Simulation summary

Mn5Fe3 (221) (Cmmm) by r²SCAN => work function 4.65 eV
AgCuCdSiTe4 (I-4) by the RPA on the volume (on r2SCAN's orbitals) => V0 (RPA) 29.35 Å3/atom
Cu3SiO4 (Cmme) by r2SCAN+U => crystallographic density Dx 4.67 g/cm³, energy above the lowest-energy combination of other phases 75 meV/atom
TiZn2 Laves phase, no spin by r²SCAN => formation enthalpy -0.21 eV/atom
VOF2 (Cc) by r2SCAN+U => net spin moment 0.00 Bohr magnetons per atom
VFe4Co (P3m1) by r²SCAN => site magnetic moment (max.) 2.80 μB, Js 1.63 T, absolute value of the spin polarization at EF 12 %
Fe2(SeO3)3 (P6_3/m) by HSE06 => net spin moment 0.00 Bohr magnetons per atom
ScAl(BO3)2 (10-14) (R-3) by r²SCAN => surface energy γ 0.98 J m-2